A surface Ga atom (bonded to 5 O, and to F of the adsorbate; 1.9 Å below the adsorbate-free surface's top heavy atom; Ga-O 1.88 to 2.07 Å, Ga-adsorbate F 2.14 Å) beside intact adsorbed MoF6 on hydroxylated β-Ga2O3(010), with 5.8 terminal OH and 5.8 bridging OH per nm² (coverage 0.73 per nm²) was studied in PBEsol ΔSCF on r2SCAN+rVV10 geometries (remark: its lab check passed, but had no case like this; at best metastable, as a reacted form is lower; a bond of the surface opens), where its binding energy offset of the gallium 2p3/2 photoemission peak from the substrate's own peak equals 0.10 eV.
Within PBEsol ΔSCF on r2SCAN+rVV10 geometries, a Ga atom (in C2H6Ga; bonded to 2 C, and to 2 N of the surface) of the adsorbed product of the step N-H* + GaMe3 → N-GaMe2* + CH4 on GaN(10$\bar{1}$0) with one NH$_2$ on each surface Ga atom and one H on each surface N atom (adsorbate coverage of 1.01 per nm²) (remark: its lab check passed, but had no case like this; the product may have lower forms) is found to have a binding energy offset of the gallium 2p3/2 photoemission peak from the substrate's own peak of -0.01 eV.
Within r2SCAN ΔSCF on r2SCAN+rVV10 geometries, a surface Ga atom (bonded to 4 O, and to O of the adsorbate; 2.2 Å below the adsorbate-free surface's top heavy atom) beside the adsorbed product of the step O-HfCl3* + H2O → O-HfCl2(OH)* + HCl (earlier: HfCl4 binds at O-H and loses Cl as HCl) on a-InGaZnO$_4$ functionalized with OH at 6.9 groups/nm² (adsorbate coverage of 0.86 per nm²) (remark: its lab check passed, but had no case like this; one small patch, and a learned potential made the glass; the surface is metastable, as it has a lower form; the product may have lower forms) is found to have a binding energy offset of the gallium 2p3/2 photoemission peak from the substrate's own peak of 0.22 eV, a Ga 2p3/2 initial-state shift vs. the substrate line of -0.06 eV and a Ga 2p3/2 XPS shift due to final-state effects, measured from the substrate's own peak of 0.28 eV.